CrLiSe2 (space group P-3m1) by r2SCAN → formation energy -1.1 eV/atom
NbTaSe (space group P4/nmm) by r²SCAN+D4 → magnetic moment 0.0 μB/atom